First-principles data

We ran r²SCAN on SrPtRh2O6 [C2/m] (temperature: 300) and found that its Γ_4ph/Γ_total of heat-carrying phonons at 300 K (r2SCAN, BTE) is 6 % and its phonon mean free path at 50% cumulative lattice thermal conductivity at 300 K (BTE, r2SCAN) is 38.6 nm.
When AgThAsO [P4/nmm] (temperature: 300) is calculated with r²SCAN, the Γ_4ph/Γ_total of heat-carrying phonons at 300 K (r2SCAN, BTE) is 11 % and the phonon mean free path at 50% cumulative lattice thermal conductivity at 300 K (BTE, r2SCAN) is 10.5 nm.